Within r2SCAN+rVV10, a (100)-oriented surface of BiHgO2Cl in P21/m is found to have an ionization potential of 6.82 eV.
Within r2SCAN+rVV10, a (0001)-oriented surface of Ba2PtI2 in R-3m is found to have an ionization potential of 7.03 eV.
Within r²SCAN, the (01-11) surface of Dy2O2Se in P-3m1 (remark: 4f levels left out) is found to have an ionization potential of 4.92 eV.
A (100)-oriented surface of GeSiS3 in P21/c was studied in r2SCAN+rVV10, where its ionization potential equals 6.07 eV.